Computed values

According to LDA, the (010) face of Ge3SSeTe (space group Cm, #8) (9.9 Å film) (remark: doubtful: it includes the strain energy of another functional's geometry) has a specific surface energy of 0.46 J/m2.
According to r2SCAN, the (10-11) surface of Ti2SnO6 (space group P-31m) (12.4 Å film) has a conduction band minimum below the vacuum level of 4.86 eV.
At the r2SCAN+rVV10 level, InAl4N2P3 (space group R3m) shows a computed energy gap between occupied and unoccupied states of 0.187 eV.
According to PET-OMat-S (machine-learned potential), Be substituting for Si in Cu2HgSiS4 (space group Pmn21) (1 in 4) has a substitution energy of 0.23 eV.
According to HSE06, the Ge_{Al} defect (site 1 of 2) in Al (aluminum) (space group P4132, #213) (1 in 40) (remark: doubtful) has a DOS within ~0.4 eV of E_F of 0.337 states/eV per atom.
At the r2SCAN level, the S_{Se} defect in Cs2Li2ZrSe4 (space group C222, #21) (1 in 16) shows a substitution energy of -0.22 eV.
According to HSE06, a neutral Ti vacancy (8-fold site) in Ti5In3 (space group P63/mcm) (32-atom cell, In-rich) (remark: doubtful: it includes the strain energy of another functional's geometry) has a defect formation enthalpy ΔH_f of 1.58 eV.
According to HISS, the Ti_{V} defect in CaVO2 (space group C2/m, #12) (1 in 8) has a computed largest energy gap near the Fermi level of 2.819 eV, a computed energy gap between occupied and unoccupied states of 2.819 eV and a maximum atom-resolved spin moment of 2.434 μ_B.
At the MS-B86bl level, Hf2Ti4In3 (space group C2/m) shows a DOS within ~0.2 eV of E_F of 0.820 states/eV per atom.
At the HSE06 level, a (10-10)-oriented slab of Y3PtZn3Si2 (about 12 Å thick (on the ordered crystal's own axes), with La for the outermost Y) shows a DOS within ~0.2 eV of E_F of 0.395 states/eV per atom.
At the r2SCAN level, the Al_{Ti}⁰ defect in TiPd4Al3 (space group R-3m, #166) (32-atom cell) shows a DOS within ~0.4 eV of E_F of 0.461 states/eV per atom.
At the HSE06 level, the Ga_{Zn} defect (site 1 of 2) in La5Zn3 (space group P4/mmm, #123) (1 in 12) (remark: doubtful: it includes the strain energy of another functional's geometry) shows a substitution energy of -0.51 eV.